DFT results

ZrSiO<sub>4</sub>(100) surface [I-4m2, no. 119], 3.7 Å thin film by DFT (PBEsol) → E<sub>surf</sub> 0.72 J/m2
GaLiAu(110) surface [F-43m, no. 216], 10.6 Å thin film by PET-MAD-S 1.6 (machine-learned potential) → E<sub>surf</sub> 0.63 J/m2